First-principles data

According to rev-vdW-DF2, the band of the Si-O stretch of OH bonded to Hf and Si (one mode per cell) at the reacting site before the step O-HfCl3* + HCOOH → O-HfCl2(O2CH)* + HCl (earlier: HfCl4 binds at O-H and loses Cl as HCl) on α-cristobalite SiO2(101) surface with 4.9 single silanol groups per nm² (in-plane cell area of 1.6 nm²) has a mean length of the bonds involved in the stretch of 1.688 Å.